Compound & Case & Method & Remark & Isotropic hyperfine constant a of ⁵⁵Mn [MHz] & Uniaxial hyperfine parameter b of manganese-55 (defined by A∥ = a + 2b) [MHz] \\
\hline
α-GaN & manganese atom occupying a gallium lattice site next to an interstitial lithium atom, charge 0, spin 5/2, about Cs symmetry, nucleus: Mn with 4 N at 1.99 to 2.15 Å and 1 Li at 2.31 Å, part of the defect and with the most spin & DD-PBE0 on HSE06 geometries & transition-metal guests' couplings missed their lab check; the orbital term is left out, and may be large & -84.8 & -0.47 \\